pyrite-type MgTe2 (Pa-3), (100) surface | r2SCAN | semilocal ionisation energy: 5.31 eV | semilocal electron affinity: 3.90 eV